Calculations on Pb3S2Te (space group P-3m1, trigonal) with r²SCAN yield a lattice parameter along the a axis of 4.357 angstrom, a unit cell dimension c of 21.32 angstrom, a ρ_calc of 7.708 g cm⁻³ and a ⟨d_NN⟩ of 3.062 angstrom.
With BEEF-vdW, we obtain for PbGeSi4N8 (space group I-4, tetragonal) a hole eff. mass (directional harmonic avg.) of 1.589 m_e, a VRH shear modulus G of 105.0 GPa, a VRH Young's modulus of 267.8 GPa, an elastic modulus C11 of 304.8 GPa and an elastic modulus C12 of 149.5 GPa.